{"formula": "ordered Mg0.5Zn0.5TaPt2", "sg": "R-3m, #166", "xc": "r2SCAN+SOC", "V/N [Å³/atom]": 16.0}
{"formula": "NiPtO3", "sg": "R-3", "xc": "MACE-MPA-0 (machine-learned potential)", "V/N [Å³/atom]": 11.0}